1. Si(001)–HfO<sub>2</sub> interface, Si atom (bonded to 1 O at 1.74 Å and 2 Si at 2.42 to 2.43 Å; 0.0 Å from the defect's centre; 0.1 Å into the Si from the interface) at a Si dangling bond (backed by two Si and one O) (charge -1; 0.1 Å into the Si from the interface) in a stack: PBEsol ΔSCF on HSE06 geometries (remark: atoms' shifts narrowly missed their lab check; one small model of the interface; the frozen core made Si's shifts 12% too large in test molecules) Si 2p core-level shift (CLS) referenced to the same atom in the defect-free cell -1.23 eV, initial-state Si 2p binding energy shift relative to the same atom in the defect-free structure -0.91 eV, core-hole screening contribution to the Si 2p shift with respect to the same atom in the absence of the defect -0.32 eV
2. tetragonal (P42/nmc) ZrO2 with Al on 12.5% of the cation sites and compensating vacancies on 3.12% of the O sites, clamped to the polar phase's (001) plane at 0% biaxial strain, in its own lowest orientation, one quasi-random Zr28Al4O62 cell: HSE06 on r²SCAN+rVV10 geometries (remark: the same calculation in r2SCAN+rVV10 missed its lab check; the tetragonal cell is distorted, and is tetragonal only on average) relative energy ΔE (vs. monoclinic film) 11.4 meV per formula unit
3. clean α-Al<sub>2</sub>O<sub>3</sub>(0001), W atom (in F4W; bonded to 4 F, and to 3 O of the surface) of the adsorbed product of the step WF5* → WF4* + F* (earlier: WF6 dissociates at its bond to F), at a coverage of 0.73/nm²: r²SCAN ΔSCF on r²SCAN+rVV10 geometries (remark: not checked against measurements; the product may have lower forms; less sure, as electrons probably drifted into a level that the hole pulls down; less sure for a transition metal in a compound) W 4f7/2 binding energy shift relative to W bonded to 6 F in gas-phase WF<sub>6</sub> -3.84 eV, final-state component ΔE<sub>final</sub> of the W 4f7/2 shift from W bonded to 6 F in WF<sub>6</sub> gas -2.28 eV
4. otherwise H-covered Si(001)-(2×1) with SB steps (rebonded), reaction Cl* + H* → HCl(g) (recombinative desorption) at the two atoms of the upper terrace's last dimer (Si-Cl and Ge-H), periodic surface cell, 4.73 nm²: RPBE//r²SCAN+rVV10 (remark: r2SCAN+rVV10 missed its lab check on barriers; no saddle was found) forward reaction barrier, E<sub>a</sub>,fwd 2.05 eV
5. amorphous gallium-zinc oxide (5:1 Ga:Zn), Zn atom (bonded to 4 O at 2.00 to 2.03 Å), non-defective cell, melt-quench realization 8: HSE06 on r²SCAN geometries (remark: such values missed their lab check; a learned potential made the glass) ⁶⁷Zn quadrupolar coupling constant C_Q 22.8 MHz
6. the reaction Ir(MeCp)(chd)* → Ir(cyclo[C(CH2)CHCHCHCH])(chd)* + H* on Ir(211) precovered with 7.7 CO per nm², 1.82 nm² cell, chd: 1,3-cyclohexadiene: optB88-vdW//rev-vdW-DF2 (remark: the same calculation in rev-vdW-DF2 missed its lab check on clean surfaces' barriers; it binds differently on the clean surface) ΔE<sub>a</sub>,app (covered − clean), with gas-phase reference states 2.21 eV
7. m-hafnium oxide, point defect Ir<sub>Hf</sub>, charge -2, spin 1/2, about C1 symmetry, nucleus: Hf with 7 O at 2.05 to 2.27 Å and 1 Ir at 2.85 Å, 2.85 Å from the atom with the most spin: PBEsol on HSE06 geometries (remark: this charge is never the stable one) Voronoi atomic spin population ρ -0.003 electrons
8. wet-etch intermediate for aqueous oxidation of the Si-Si bond in Si(OH)<sub>3</sub>-SiH<sub>2</sub>F, a cluster representing silicon, by H<sub>2</sub>O<sub>2</sub>, 3 further explicit waters, etchant at 1 mol/L, multistep oxidation; at this point: with the bond whole: B3LYP-D4/C-PCM silicon–silicon separation along the bond to the leaving group 2.353 Å
9. SiH<sub>3</sub>(NiPr<sub>2</sub>) on the bare (110) surface of rutile TiO<sub>2</sub>, 0.87 intact molecules per nm²: r²SCAN+rVV10 (remark: at best metastable, as a reacted form is lower in r2SCAN+rVV10) shortest bond length between an H atom of the adsorbate and an Ti atom of the surface 2.02 Å, largest change in Si-H bond length on adsorption 0.033 Å, largest change in Si-N bond length on adsorption -0.017 Å
10. clean Si(100) (p(2×2), buckled dimers), one impact of a neutral 50 eV Ar atom, incident at 55° from the normal, on a line that passes 0.80 Å from Si at the top and 1.31 Å from Si 1.4 Å below the top, slab at 0 K: r2SCAN (remark: not checked against measurements; not converged with the k-mesh; one trajectory, not a mean) net impact-induced energy change after slab relaxation, counting departed species at rest and taking the unimpacted slab plus free projectile as zero 5.15 eV
11. bare Al(111) surface, reaction Ti(NMe2)4 → Ti(NMe2)3* + NMe2* (dissociative adsorption), periodic surface cell, 1.10 nm²: rev-vdW-DF2//r²SCAN+rVV10 (remark: r2SCAN+rVV10 missed its lab check on barriers; a higher saddle may lie on the way; a lower path may exist; crowded by its periodic images; the saddle covers only part of the step; the saddle may be that of another motion) surface reaction barrier from the adsorbed reactant, E<sub>act</sub> 0.40 eV, TS energy vs. separated reactants -0.91 eV, reverse activation barrier E<sub>a</sub>(rev) 0.22 eV, overall activation energy, largest rise from any state to a later one 0.40 eV
12. H substituting for one Si atom in the first atomic plane of the Si-terminated (011) surface of RhSi in the MnP-type structure, axes b < a < c, H sits at the side of the vacancy, whose formation is included: RPBE on rescaled rev-vdW-DF2 geometries (remark: the same calculation in rev-vdW-DF2 missed its lab check on pure metals) H-for-Si substitution energy vs. ½ H<sub>2</sub>(g) and bulk Si 1.60 eV, segregation energy E<sub>seg</sub> with respect to the same type of site at a depth of 4.2 Å (negative if this site is favoured) -0.96 eV
13. surface reaction NiCl<sub>2</sub>_ad → NiCl_ad + Cl_ad on Si-terminated NiSi<sub>2</sub>(111) in the presence of 6.1 coadsorbed I per nm², cell cross-section 1.15 nm^2: RPBE//rev-vdW-DF2 (remark: any barrier to entering the layer is left out; further bonds break past the saddle) apparent activation energy relative to the gas-phase reactant -1.32 eV
14. gas-phase oxidative addition of CH<sub>3</sub>CH<sub>2</sub>I to Ru(CH<sub>2</sub>CHCHCH<sub>2</sub>)(CO)<sub>2</sub> to form Ru(CH<sub>2</sub>CHCHCH<sub>2</sub>)(C<sub>2</sub>H<sub>5</sub>)I(CO)<sub>2</sub>: PW6B95-D3(BJ)//ωB97X-D3(BJ) (remark: the same calculation in ωB97M-V missed its lab check on activation energies; backside and radical paths weren't searched) enthalpy barrier at 298 K with respect to the free reactants on the singlet potential energy surface 50.5 kJ mol⁻¹
15. an adatom of N on free-standing monolayer 1T-ZrS2: rev-vdW-DF2 (remark: the same atoms are lower as another defect; such values missed their lab check) (+1/0) CTL above the VBM 0.37 eV, (+1/0) CTL below the CBM 0.77 eV, ε(+1/0) vs. vacuum -6.22 eV, (0/-1) CTL above the VBM 0.86 eV, (0/-1) CTL below the CBM 0.28 eV, ε(0/-1) vs. vacuum -5.74 eV
16. SiH2(NEt2)2 adsorbed on fluorinated bixbyite In2O3(111), with 3.4 bridging F per nm², 0.56 intact molecules per nm²: r²SCAN+rVV10 (remark: at best metastable, as a reacted form is lower in r2SCAN+rVV10; a bond of the surface opens) net Bader charge of the adsorbate 0.40 e, shift in the local vacuum level above the surface upon adsorption -0.57 eV